DFT results

* monoclinic hafnia, oxygen–hydrogen complex (O_i–H_i): PBE0 metastable E(2+/+) - E_VBM 0.94 eV
* rhombohedral LaAlO3 (space group R-3c), Mg on Al's site next to a vacancy of Al: HSE06 (remark: a level of Mg_Al–v_Al may be missing) metastable E(−/2−) - E_VBM 1.27 eV, metastable E_CBM - E(−/2−) 4.19 eV, metastable E(2−/3−) - E_VBM 1.62 eV, metastable E_CBM - E(2−/3−) 3.84 eV, metastable E(3−/4−) - E_VBM 1.42 eV, metastable E_CBM - E(3−/4−) 4.05 eV
* β-Ga2O3 (space group C2/m), Ge on Ga's site next to a vacancy of O: HSE06 (remark: Ge_Ga–v_O(+3) is lower with its parts further apart) metastable E(3+/2+) - E_VBM 2.80 eV, metastable E_CBM - E(3+/2+) 1.40 eV